First-principles data

Co3Ni3Pt2 (space group Pmmm) by PBEsol+DMFT → largest screened d-shell local moment in the paramagnetic phase 1.242 Bohr magnetons, largest instantaneous d-shell magnetic moment 1.767 Bohr magnetons, quasi-particle mass in units of the bare band mass 2.665
CsCl-type TiAu by PBEsol+DMFT → largest screened d-shell local moment in the paramagnetic phase 0.619 Bohr magnetons, largest instantaneous d-shell magnetic moment 1.750 Bohr magnetons, quasi-particle mass in units of the bare band mass 1.534
Cd2WNbN4 (space group P-6m2) by PBEsol+DMFT → largest screened d-shell local moment in the paramagnetic phase 0.259 Bohr magnetons, largest instantaneous d-shell magnetic moment 1.571 Bohr magnetons, quasi-particle mass in units of the bare band mass 1.188
TiSnVS6 (space group P-31c) by PBEsol+DMFT → largest screened d-shell local moment in the paramagnetic phase 0.851 Bohr magnetons, largest instantaneous d-shell magnetic moment 1.907 Bohr magnetons, quasi-particle mass in units of the bare band mass 1.697
SrNbNO2 (space group P4mm) by PBEsol+DMFT → largest screened d-shell local moment in the paramagnetic phase 0.000 Bohr magnetons, largest instantaneous d-shell magnetic moment 1.454 Bohr magnetons
VSn2TaTe7Se (space group Pm), pressure: 2 GPa by PBEsol+DMFT → largest screened d-shell local moment in the paramagnetic phase 0.970 Bohr magnetons, largest instantaneous d-shell magnetic moment 2.118 Bohr magnetons, quasi-particle mass in units of the bare band mass 1.342
MgLa2Co2 (space group Cmmm) by PBEsol+DMFT → largest screened d-shell local moment in the paramagnetic phase 0.384 Bohr magnetons, largest instantaneous d-shell magnetic moment 1.478 Bohr magnetons, quasi-particle mass in units of the bare band mass 1.444
ZrTi5AlAs2 (space group Amm2) by PBEsol+DMFT → largest screened d-shell local moment in the paramagnetic phase 0.136 Bohr magnetons, largest instantaneous d-shell magnetic moment 1.664 Bohr magnetons, quasi-particle mass in units of the bare band mass 1.200
MgPt4PdSb (space group P4/mmm) by PBEsol+DMFT → largest screened d-shell local moment in the paramagnetic phase 0.018 Bohr magnetons, largest instantaneous d-shell magnetic moment 0.659 Bohr magnetons, quasi-particle mass in units of the bare band mass 1.006
K2NiF4-type Sr2RuO4, pressure: 10 GPa by PBEsol+DMFT → largest screened d-shell local moment in the paramagnetic phase 0.677 Bohr magnetons, largest instantaneous d-shell magnetic moment 1.679 Bohr magnetons, quasi-particle mass in units of the bare band mass 1.737
VFePd4 (space group Cmmm), lattice fixed to that of NbFePd4 by PBEsol+DMFT → largest screened d-shell local moment in the paramagnetic phase 2.418 Bohr magnetons, largest instantaneous d-shell magnetic moment 2.691 Bohr magnetons
ZrPdPtTl (space group F-43m) by PBEsol+DMFT → largest screened d-shell local moment in the paramagnetic phase 0.018 Bohr magnetons, largest instantaneous d-shell magnetic moment 0.727 Bohr magnetons, quasi-particle mass in units of the bare band mass 1.008
VNi3 (space group P63/mmc) by PBEsol+DMFT → largest screened d-shell local moment in the paramagnetic phase 0.391 Bohr magnetons, largest instantaneous d-shell magnetic moment 1.932 Bohr magnetons, quasi-particle mass in units of the bare band mass 1.458
MgNiO2 (space group Pmmm) by PBEsol+DMFT → largest screened d-shell local moment in the paramagnetic phase 1.873 Bohr magnetons, largest instantaneous d-shell magnetic moment 1.905 Bohr magnetons
MgTaCo4Ga2 (space group P4/mmm) by PBEsol+DMFT → largest screened d-shell local moment in the paramagnetic phase 0.287 Bohr magnetons, largest instantaneous d-shell magnetic moment 1.398 Bohr magnetons, quasi-particle mass in units of the bare band mass 1.580
Mo2WGe2 (space group P4/mbm), lattice fixed to that of Ti2WGe2 by PBEsol+DMFT → largest screened d-shell local moment in the paramagnetic phase 0.178 Bohr magnetons, largest instantaneous d-shell magnetic moment 1.776 Bohr magnetons, quasi-particle mass in units of the bare band mass 1.125
W2Mo2CrN5 (space group P3m1), under uniaxial strain of -0.75% in the [0001] direction by PBEsol+DMFT → largest screened d-shell local moment in the paramagnetic phase 1.774 Bohr magnetons, largest instantaneous d-shell magnetic moment 2.572 Bohr magnetons, quasi-particle mass in units of the bare band mass 2.067
SrRh2S6 (space group P-31m) by PBEsol+DMFT → largest screened d-shell local moment in the paramagnetic phase 0.118 Bohr magnetons, largest instantaneous d-shell magnetic moment 1.228 Bohr magnetons, quasi-particle mass in units of the bare band mass 1.100
Fe5CoPd2Ni2 (space group P4/mmm), -1% (001) biaxial strain by PBEsol+DMFT → largest screened d-shell local moment in the paramagnetic phase 2.576 Bohr magnetons, largest instantaneous d-shell magnetic moment 2.783 Bohr magnetons
Co3Pt2Cu (space group C2/m), -1.5% (001) biaxial strain by PBEsol+DMFT → largest screened d-shell local moment in the paramagnetic phase 1.263 Bohr magnetons, largest instantaneous d-shell magnetic moment 1.772 Bohr magnetons, quasi-particle mass in units of the bare band mass 2.810
CrPd2Ag (space group P4/mmm) by PBEsol+DMFT → largest screened d-shell local moment in the paramagnetic phase 4.297 Bohr magnetons, largest instantaneous d-shell magnetic moment 4.391 Bohr magnetons
AlB2-type CrB2 by PBEsol+DMFT → largest screened d-shell local moment in the paramagnetic phase 0.824 Bohr magnetons, largest instantaneous d-shell magnetic moment 2.035 Bohr magnetons, quasi-particle mass in units of the bare band mass 2.000
Ti5ZnGa2 (space group I4/mmm) by PBEsol+DMFT → largest screened d-shell local moment in the paramagnetic phase 0.245 Bohr magnetons, largest instantaneous d-shell magnetic moment 1.702 Bohr magnetons, quasi-particle mass in units of the bare band mass 1.254
Fe7Mo6 (space group R-3m) by PBEsol+DMFT → largest screened d-shell local moment in the paramagnetic phase 0.660 Bohr magnetons, largest instantaneous d-shell magnetic moment 1.934 Bohr magnetons, quasi-particle mass in units of the bare band mass 1.633